First-principles data

Task: estimate the rev-vdW-DF2 result for CaScB4 in P6/mmm, No. 191.
Answer: E_f -0.56 eV/atom

Q: What does GGA-PBEsol give for CuSc3N2S2 in P-4m2, No. 115?
A: The E_f is -1.42 eV/atom.

Task: estimate the r²SCAN result for Sc2BiSb5S12 in P1, No. 1.
Answer: E_f -0.75 eV/atom

Q: What does PET-OMat-S (machine-learned potential) give for TiIrGa5 in P4/mmm, No. 123?
A: The E_f is -0.37 eV/atom.

Q: What does PET-MAD-S 1.6 (machine-learned potential) give for ordered Ga0.6Al0.4P0.4Sb0.6 in R3m, No. 160?
A: The E_f is -0.36 eV/atom.

Task: estimate the GGA-PBEsol result for Y3Ir2Pd in P4/mmm, No. 123.
Answer: E_f -0.80 eV/atom

Q: What does AM05 give for Cd4ZnSeTe4 in R3m (remark: doubtful: it includes the strain energy of another functional's geometry)?
A: The E_f is -0.37 eV/atom.

Q: What does BEEF-vdW give for Ni3S in Cmcm, No. 63?
A: The E_f is -0.14 eV/atom.